Calculated properties

DFT-PBE run on CuInPI(11-20) surface (space group R3m, rhombohedral), 10.3 Å thick film (remark: doubtful: it includes the strain energy of another functional's geometry) finished: surface energy = 0.33 J m⁻²
DFT (LDA) run on alpha-quartz GeO2(0001) surface, 5.7 Å thick film finished: E_vac − E_VBM = 8.44 eV
DFT-PBE run on LaBi3(111) surface (space group Pm-3m, cubic), 11.6 Å thick film finished: work function Φ = 3.84 eV
DFT (LDA) run on CaCdSn2O6 (space group R3) finished: harmonic average of the effective mass of holes over crystal directions = 2.326 mₑ
DFT-PBEsol run on Pt3TeSe3S2 (space group R3, rhombohedral) finished: formation energy from the elements = -0.39 eV/atom
SevenNet-0 (machine-learned potential) run on hexagonal ZnS, neutral S-site vacancy, 36-atom cell, Zn-rich growth conditions finished: formation energy = 2.44 eV
DFT-PBEsol run on ordered Ga1.5Al0.5O3 (space group R3, rhombohedral), neutral Al-site vacancy, 40-atom simulation cell, with respect to the elemental phases finished: formation energy = 12.34 eV
PBE0@PBE run on 3C-AlN(110) surface, 9.3 Å thick film finished: calculated energy band gap = 4.65 eV; vs experiment: bulk AlN (zinc blende, F-43m): band gap 5.34 eV (indirect)
DFT-r2SCAN run on ordered In0.25Ga0.25Al0.5N (space group P-42m, tetragonal), Ge replacing Ga, +1% biaxial strain in the (001) plane, 1/4 doping finished: calculated widest DOS gap near the Fermi level EF = 2.223 eV, calculated HOMO-LUMO gap = 0.000 eV
DFT-PBE run on Te, (0001)-oriented film, ~14 Å thick, outermost Te replaced by S (remark: doubtful) finished: mean nearest-neighbour distance = 2.597 Å, substituent–host nearest-neighbor distance in the film = 2.362 Å
revPBE run on RuCoPtNi (space group P4mm, tetragonal), Cu replacing Co, 25% Cu substitution finished: degree of spin polarisation around EF = -9.95 %
HSE06@PBE run on CdTeMoO6 (space group P-421m, tetragonal), 2D sheet, 2L finished: CBM depth below vacuum = 4.29 eV
DFT-PBEsol run on Au3Li(111) surface (space group Pm-3m, cubic), 9.2 Å thick film finished: work function Φ = 4.72 eV
DFT-PBEsol run on ordered Sc0.875Al0.125N (space group C2/m, monoclinic), neutral N-site vacancy (site 3 of 4), 32-atom host supercell finished: average outward breathing displacement of the defect's nearest neighbours = 0.072 Å, maximum host-atom displacement = 0.083 Å
DFT-PBE run on VNiSi (space group F-43m, cubic) finished: incompressibility = 170 GPa
WC run on B2 LiMg (space group Pm-3m) finished: D(E) averaged from about 0.4 eV below to about 0.4 eV above EF = 0.419 states/eV per atom